Calculated properties

[DFT-PBEsol] Sn2Mg2Se3Te in Cm, #8, (100) biaxial strain, ε = -2% (remark: doubtful): mean electronic relative permittivity = 19.19, long-wavelength refractive index (mean over directions) = 4.381
[DFT-PBEsol] Al7P2As3Sb2 in R3m (remark: doubtful): mean electronic relative permittivity = 9.986, mean lattice thermal conductivity at 300 K = 22.05 W/(m K), lattice thermal conductivity across the c axis at 300 K = 26.99 W/(m K), lattice thermal conductivity along the c axis at 300 K = 12.19 W/(m K), mean lattice thermal conductivity at 300 K with a single isotope of each element = 22.24 W/(m K), long-wavelength refractive index (mean over directions) = 3.160
[N12] K2HgSiS3Se in Cm: mean electronic relative permittivity = 5.043, long-wavelength refractive index (mean over directions) = 2.246
[DFT-PBEsol] BiLaLi2Se3S in Pm, #6: mean electronic relative permittivity = 8.971, long-wavelength refractive index (mean over directions) = 2.995
[DFT-PBEsol] Al3PAsSb in P3m1 (remark: doubtful): mean electronic relative permittivity = 10.18, mean lattice thermal conductivity at 300 K = 26.85 W/(m K), lattice thermal conductivity across the c axis at 300 K = 30.58 W/(m K), lattice thermal conductivity along the c axis at 300 K = 19.39 W/(m K), mean lattice thermal conductivity at 300 K with a single isotope of each element = 27.18 W/(m K), long-wavelength refractive index (mean over directions) = 3.190
[DFT (r2SCAN)] Cd2MgSe3 in Cmc21, #36: mean electronic relative permittivity = 5.466, long-wavelength refractive index (mean over directions) = 2.338
[DFT (r2SCAN)] BeCdGeSO3 in P1: mean electronic relative permittivity = 4.026, long-wavelength refractive index (mean over directions) = 2.006
[DFT-PBEsol] CsAuF4 in Immm: mean electronic relative permittivity = 2.594, long-wavelength refractive index (mean over directions) = 1.611
[DFT-PBEsol] Al4ZnAs4S in R3m, #160, (0001) biaxial strain, ε = +0.8% (remark: doubtful): mean electronic relative permittivity = 8.909, long-wavelength refractive index (mean over directions) = 2.985
[DFT-PBEsol] TiSiO4 in Cmmm, #65 (remark: doubtful): mean electronic relative permittivity = 5.714, long-wavelength refractive index (mean over directions) = 2.390
[N12] RuZrTe in F-43m, #216 (remark: doubtful): mean electronic relative permittivity = 16.99, long-wavelength refractive index (mean over directions) = 4.122
[r2SCAN+D3(BJ)-ATM] Na2H4O2BrI in Pmm2: mean electronic relative permittivity = 2.621, long-wavelength refractive index (mean over directions) = 1.619
[DFT (LDA)] HgCN2 in R-3m, #166 (remark: doubtful): mean electronic relative permittivity = 6.802, long-wavelength refractive index (mean over directions) = 2.608
[AK13] LiSb3O4F2 in Amm2, #38: mean electronic relative permittivity = 3.646, long-wavelength refractive index (mean over directions) = 1.909
[AK13] Al5C3N in P63mc, -2% biaxial strain in the (0001) plane: mean electronic relative permittivity = 6.256, long-wavelength refractive index (mean over directions) = 2.501
[DFT-PBEsol] Y2K2Se3S in Cm, #8 (remark: doubtful: it relaxed to a cell whose proportions differ from the given one's by over 8%): mean electronic relative permittivity = 5.435, long-wavelength refractive index (mean over directions) = 2.331
[DFT-PBEsol] ordered GaSe0.75S1.25 in P1, #1, (001) biaxial strain, ε = +2.4% (remark: doubtful): mean electronic relative permittivity = 8.453, long-wavelength refractive index (mean over directions) = 2.907
[DFT (LDA)] Rb3HCl2 in P-3m1: mean electronic relative permittivity = 2.551, long-wavelength refractive index (mean over directions) = 1.597, birefringence (extraordinary less ordinary index) = -0.001
[DFT-PBEsol] TlSbF6 in C2/m, #12: mean electronic relative permittivity = 2.266, long-wavelength refractive index (mean over directions) = 1.505
[DFT-PBEsol] Ag2InBSe4 in I-4 (remark: doubtful): mean electronic relative permittivity = 10.47, long-wavelength refractive index (mean over directions) = 3.236
[DFT-PBEsol] SrCa4CdSe6 in C2/m: mean electronic relative permittivity = 6.380, long-wavelength refractive index (mean over directions) = 2.526
[DFT-PBEsol] Ru3As7P5 in P1, #1 (remark: doubtful): mean electronic relative permittivity = 20.81, long-wavelength refractive index (mean over directions) = 4.562
[DFT-PBEsol] Zn2CdMgTe4 in P-42m, #111 (remark: doubtful): mean electronic relative permittivity = 8.043
[DFT-PBEsol] CaSr2BaSe2S2 in P2/m, #10: mean electronic relative permittivity = 5.289, long-wavelength refractive index (mean over directions) = 2.300